Computed values

monoclinic CaIrO6Sc (space group P21, #4); r2SCAN+rVV10; highest magnetic moment on any atom 0.62 μ_B; volume magnetization μ0M 0.00 T; abs(P(EF)) 0.0 %; ferromagnetic stabilization energy relative to the lowest competing magnetic order -13 meV per magnetic atom
MoKrCl3 (space group P63/mmc); HSE06; highest magnetic moment on any atom 1.91 μ_B; volume magnetization μ0M 0.00 T; ferromagnetic stabilization energy relative to the lowest competing magnetic order -233 meV per magnetic atom
orthorhombic Al3Pr4Si5 (space group Pmm2, #25); r2SCAN (remark: 4f levels left out); calculated E_gap 0.00 eV
rhombohedral H3O12U3W (space group R3, #146); r2SCAN+U; cell volume per atom 13.2 Å³/atom
CsFeO2 (space group I-42d); HSE06; magnetic moment per atom 0.00 Bohr magnetons per atom
rhombohedral CsI2Rb (space group R-3m, #166); PBE; calculated E_gap 3.81 eV
BaMg2Al2N4 (space group P4/m); PBE; enthalpy of formation -0.98 eV/atom
orthorhombic BeCoSc (space group Cmcm, #63); r2SCAN; magnetic moment per atom 0.33 Bohr magnetons per atom
monoclinic AsMgNa3S (space group P21/m, #11); HSE06; calculated E_gap 1.68 eV
orthorhombic CsMgNpSSe2 (space group Cmcm, #63); r2SCAN; enthalpy of formation -1.76 eV/atom
tetragonal CoFeGeTi (space group P4/nmm, #129), no spin; r2SCAN; enthalpy of formation -0.30 eV/atom
Na2PdH4 (space group I4/mmm); HSE06; calculated min. direct gap 3.48 eV; volumetric mass density 2.81 g/cm^3; energy above the convex hull of competing phases -46 meV/atom